First-principles data

crystal, symmetry, method, remark, result
Mg4 Pt5 V1, #123, r2SCAN meta-GGA, -, "sizes of spin moments (with spin-orbit coupling, V) 1.64 μB"
C7H6ClNO3S, #14, r2SCAN meta-GGA, -, r2SCAN gap without the coupling 1.94 eV
Cu1 Rh2 Y2, #71, r2SCAN meta-GGA, "metallic, and in good metals electrons carry most of the heat", bulk over shear modulus 3.40; longitudinal sound speed 4.59 km/s; transverse sound speed 2.11 km/s; mean sound speed 2.38 km/s; Debye temperature 264 K; minimum lattice thermal conductivity 0.68 W/(m K)
Sr3N2, Ia-3, r2SCAN meta-GGA, -, shear modulus 23.7 GPa; Young's modulus 62.1 GPa; Poisson ratio 0.31; density 4.20 g/cm³; hydrostatic bulk modulus 54.8 GPa; universal anisotropy index 0.03
Ba3Sr3Ag2Au, P-62m, r2SCAN meta-GGA, -, theoretical band gap with spin-orbit coupling 0.00 eV
Hf2 Nb1 Te1, #123, r2SCAN meta-GGA, -, "electrons per atom (filled shells, Hf 5d) 3.1; band centre from the Fermi level (filled shells, Hf 5d) -2.11 eV; electrons per atom (filled shells, Nb 4d) 4.5; band centre from the Fermi level (filled shells, Nb 4d) -1.60 eV; electrons per atom (filled shells, Te 5s) 1.6; band centre from the Fermi level (filled shells, Te 5s) -13.19 eV"
CaZnF4, Cmc21, r2SCAN meta-GGA, -, mean Bader charge (Ca) 1.72 e; mean Bader charge (Zn) 1.51 e; mean Bader charge (F) -0.81 e
Cl7 Cs2 K1 Sn2, #139, r2SCAN+rVV10, -, mean Bader basin volume (Cs) 40.7 Å³; mean Bader basin volume (K) 26.6 Å³; mean Bader basin volume (Sn) 20.6 Å³; mean Bader basin volume (Cl) 36.2 Å³